DFT results

Task: estimate the HISS result for a •N≡Ga2Al dangling bond with the N replaced by Se, near the interface of Si3N4 on polar-face Al0.25Ga0.75N (1.1 Å into the Al0.25Ga0.75N from interface 2, the N face, (000-1), of Al0.25Ga0.75N against Si3N4) (remark: one site in one model; not checked against measurements).
Answer: passivation reaction energy (negative if exothermic) exchanging atoms with trigonal Se and N2 molecules (Fermi level at mid-gap of Al0.25Ga0.75N) -1.04 eV